Simulation summary

r2SCAN+rVV10 with HSE06 band edges gives C2/m Sc₂Si₂O₇ (110) contacted by Fm3̄m Pt (111) (remark: this method failed a lab check: a barrier's change between two metals on one substrate) an electron barrier of 2.57 eV and a hole barrier of 3.82 eV.